According to r²SCAN, a Zn atom (bonded to 4 O; 3.33 Å from the defect) at an O vacancy (charge 0; the missing O was bonded to 2 In, 1 Ga and 1 Zn; nearest metals Ga at 1.4 Å, In at 2.0 Å, Zn at 2.5 Å, In at 2.7 Å and Zn at 3.2 Å) in amorphous-phase InGaZnO4 (remark: not checked against measurements; a learned potential made the glass; with the core hole its sign may differ) has an initial-state Zn 1s core-level binding energy shift relative to the Zn average in the defect-free film of -0.12 eV and a Zn 1s binding energy shift without final-state effects, relative to the same atom in the absence of the defect of 0.00 eV.